First-principles data

[r²SCAN] m-HfO₂, (W_Hf + Ca_Hf) complex, defect charge of 0: QTAIM charge of a single Hf atom 4.5 Å away from the defect centre = 2.64 e